Computed values

- B₃N₂P (I-4m2): hybrid DFT (HSE06) computed smallest direct gap 2.644 eV
- Ba₃SnS₄ (Pmm2), pressure: 8 GPa: HSE12s+SOC computed smallest direct gap 1.663 eV
- Sc₃AlN₄ (Pm-3m), -2.25% strain along the [001] axis, no transverse cell relaxation: B3LYP computed smallest direct gap 1.794 eV
- In₂SnI₄ (C2/m), pressure: 2 GPa: r2SCANh+SOC computed smallest direct gap 0.931 eV